Compound	Symmetry	Case	Functional	Remark	Result
CrB-type HfAl	-	(001)-oriented single crystal, current direction [100], completely diffuse boundary scattering at the surfaces	r2SCAN + a Boltzmann size-effect model	not checked against measurements; its bulk resistivity comes from a calculation that missed its lab check	resistivity at 295 K for a film thickness of 5 nm 18.2 μΩ·cm; resistivity at 295 K for a film thickness of 10 nm 16.0 μΩ·cm; resistivity at 295 K for a film thickness of 20 nm 15.0 μΩ·cm
Ta2Si	I4/mcm	averaged over orientations, single crystal with fully diffuse surfaces	RPBE + a Boltzmann size-effect model	not checked against measurements; its bulk resistivity comes from a calculation that missed its lab check	resistivity at 295 K for a film thickness of 5 nm 58.0 μΩ·cm; resistivity at 295 K for a film thickness of 10 nm 49.0 μΩ·cm; resistivity at 295 K for a film thickness of 20 nm 44.6 μΩ·cm; resistivity at 295 K for a film thickness of 50 nm 42.1 μΩ·cm
Heusler Rh2CuSn	-	single-crystalline, (001) top surface, in-plane current with I ⟂ [110], specularity parameter p = 0 at all surfaces	r2SCAN + a Boltzmann size-effect model	not checked against measurements; its bulk resistivity comes from a calculation that missed its lab check	resistivity at 295 K for a film thickness of 5 nm 23.8 μΩ·cm; resistivity at 295 K for a film thickness of 10 nm 15.1 μΩ·cm; resistivity at 295 K for a film thickness of 20 nm 10.1 μΩ·cm
C49 ZrSi2	-	single-crystalline, (101) top surface, in-plane current with I ⟂ [10-1], specularity parameter p = 0 at all surfaces	r2SCAN + a Boltzmann size-effect model	not checked against measurements; its bulk resistivity comes from a calculation that missed its lab check	resistivity at 295 K for a film thickness of 5 nm 76.6 μΩ·cm; resistivity at 295 K for a film thickness of 10 nm 55.9 μΩ·cm; resistivity at 295 K for a film thickness of 20 nm 44.7 μΩ·cm
TiCr2	Fd-3m	(001) top surface, current along [110], single crystal with fully diffuse surfaces	r2SCAN + a Boltzmann size-effect model	not checked against measurements; its bulk resistivity comes from a calculation that missed its lab check	resistivity at 295 K for a film thickness of 5 nm 26.4 μΩ·cm; resistivity at 295 K for a film thickness of 10 nm 20.7 μΩ·cm; resistivity at 295 K for a film thickness of 20 nm 17.4 μΩ·cm
rock salt TiN	-	(110)-oriented single crystal, current direction [1-10], completely diffuse boundary scattering at the surfaces	r2SCAN + a Boltzmann size-effect model	not checked against measurements; its bulk resistivity comes from a calculation that missed its lab check	resistivity at 295 K for a film thickness of 5 nm 24.6 μΩ·cm; resistivity at 295 K for a film thickness of 10 nm 20.1 μΩ·cm; resistivity at 295 K for a film thickness of 20 nm 18.1 μΩ·cm
LiIrIn2	Fm-3m	(001)-oriented single crystal, current direction [110], completely diffuse boundary scattering at the surfaces	r2SCAN + a Boltzmann size-effect model	not checked against measurements; its bulk resistivity comes from a calculation that missed its lab check	resistivity at 295 K for a film thickness of 5 nm 19.5 μΩ·cm; resistivity at 295 K for a film thickness of 10 nm 14.6 μΩ·cm; resistivity at 295 K for a film thickness of 20 nm 11.7 μΩ·cm
hexagonal MoP	-	single-crystalline, (11-20) top surface, in-plane current with I ⟂ [0001], specularity parameter p = 0 at all surfaces	r2SCAN + a Boltzmann size-effect model	not checked against measurements; its bulk resistivity comes from a calculation that missed its lab check	resistivity at 295 K for a film thickness of 5 nm 24.9 μΩ·cm; resistivity at 295 K for a film thickness of 10 nm 18.8 μΩ·cm; resistivity at 295 K for a film thickness of 20 nm 15.5 μΩ·cm
Mg2Cu	Fddd	(111)-oriented top face, current direction [1-10], single-crystalline, specularity p = 0, setting with a < b < c	r2SCAN + a Boltzmann size-effect model	not checked against measurements; its bulk resistivity comes from a calculation that missed its lab check	resistivity at 295 K for a film thickness of 5 nm 16.3 μΩ·cm; resistivity at 295 K for a film thickness of 10 nm 11.9 μΩ·cm; resistivity at 295 K for a film thickness of 20 nm 9.32 μΩ·cm
D022 VNi3	-	single-crystalline, (110) top surface, in-plane current with I ⟂ [1-11], specularity parameter p = 0 at all surfaces	r2SCAN + a Boltzmann size-effect model	not checked against measurements; its bulk resistivity comes from a calculation that missed its lab check	resistivity at 295 K for a film thickness of 5 nm 26.7 μΩ·cm; resistivity at 295 K for a film thickness of 10 nm 20.2 μΩ·cm; resistivity at 295 K for a film thickness of 20 nm 16.6 μΩ·cm
CaPt5	P6/mmm	grain-boundary-free, perfectly rough surfaces (p = 0), orientationally averaged	r2SCAN + spin-orbit coupling + a Boltzmann size-effect model	not checked against measurements; its bulk resistivity comes from a calculation that missed its lab check	resistivity at 295 K for a film thickness of 5 nm 39.4 μΩ·cm; resistivity at 295 K for a film thickness of 10 nm 31.8 μΩ·cm; resistivity at 295 K for a film thickness of 20 nm 28.0 μΩ·cm; resistivity at 295 K for a film thickness of 50 nm 25.8 μΩ·cm
LuOs2Si2	I4/mmm	grain-boundary-free, perfectly rough surfaces (p = 0), orientationally averaged	r2SCAN + spin-orbit coupling + a Boltzmann size-effect model	not checked against measurements; its bulk resistivity comes from a calculation that missed its lab check	resistivity at 295 K for a film thickness of 5 nm 38.0 μΩ·cm; resistivity at 295 K for a film thickness of 10 nm 31.5 μΩ·cm; resistivity at 295 K for a film thickness of 20 nm 28.3 μΩ·cm; resistivity at 295 K for a film thickness of 50 nm 26.5 μΩ·cm
PdCd	P4/mmm	(100) top surface, current along [010], single crystal with fully diffuse surfaces	r2SCAN + a Boltzmann size-effect model	not checked against measurements; its bulk resistivity comes from a calculation that missed its lab check	resistivity at 295 K for a film thickness of 5 nm 25.6 μΩ·cm; resistivity at 295 K for a film thickness of 10 nm 15.4 μΩ·cm; resistivity at 295 K for a film thickness of 20 nm 9.86 μΩ·cm
Heusler Ni2ScAl	-	grain-boundary-free, perfectly rough surfaces (p = 0), orientationally averaged	r2SCAN + a Boltzmann size-effect model	not checked against measurements; its bulk resistivity comes from a calculation that missed its lab check	resistivity at 295 K for a film thickness of 5 nm 24.1 μΩ·cm; resistivity at 295 K for a film thickness of 10 nm 18.6 μΩ·cm; resistivity at 295 K for a film thickness of 20 nm 15.9 μΩ·cm; resistivity at 295 K for a film thickness of 50 nm 14.4 μΩ·cm
Pd5ZnP	P4/mmm	grain-boundary-free, perfectly rough surfaces (p = 0), orientationally averaged	RPBE + a Boltzmann size-effect model	not checked against measurements; its bulk resistivity comes from a calculation that missed its lab check	resistivity at 295 K for a film thickness of 5 nm 29.9 μΩ·cm; resistivity at 295 K for a film thickness of 10 nm 22.2 μΩ·cm; resistivity at 295 K for a film thickness of 20 nm 18.0 μΩ·cm; resistivity at 295 K for a film thickness of 50 nm 15.4 μΩ·cm
Ni3Sn	Pmmn	(001) top surface, current in that plane and perpendicular to [100], single crystal with fully diffuse surfaces, with the a axis shorter than b	r2SCAN + a Boltzmann size-effect model	not checked against measurements; its bulk resistivity comes from a calculation that missed its lab check	resistivity at 295 K for a film thickness of 5 nm 22.3 μΩ·cm; resistivity at 295 K for a film thickness of 10 nm 16.6 μΩ·cm; resistivity at 295 K for a film thickness of 20 nm 13.1 μΩ·cm